Simulation summary

Compound & Symmetry & System & Method & Remark & Result \\
\hline
Hf2ZnC & R-3m & - & r²SCAN & - & unit cell dimension a 3.262 angstrom; unit-cell edge length c 20.83 angstrom; crystal density 11.27 g/cm3; ⟨d_NN⟩ 2.427 angstrom; minimum distance between any two atoms 2.269 angstrom \\
Fe3As & P63/mmc & (0001) surface, 6.3 Å film & HSE03 & - & work function 4.40 eV \\
Hf2Nb2CN2 & Imm2 & (100) surface, 6.6 Å film & HSE06 & - & calculated band gap 0.00 eV \\
Rb2KVOF5 & I4mm & Na_Rb center, sublattice concentration 1/6 & r²SCAN & doubtful & calculated widest gap in the density of states around E_F 2.390 eV; calculated HOMO-LUMO gap 1.341 eV \\